Simulation summary

formula; case; functional; remark; harmonic vibrational frequency [cm⁻¹]
(101)-oriented alpha-cristobalite SiO2 with 4.9 Q3 Si-OH surface sites per nm²; "band of the Si-O stretch of O bonded to Mo and Si (mixed with the Mo-O stretch of O bonded to Mo and Si; one mode per cell) at the reacting site after the step O-MoCl4* + NH3 → O-MoCl3(NH2)* + HCl (earlier: MoCl5 binds at O-H and loses Cl as HCl), cell covering 1.6 square nanometres"; GGA-PBEsol; "such values missed their lab check in r2SCAN+rVV10; the product may have lower forms"; 975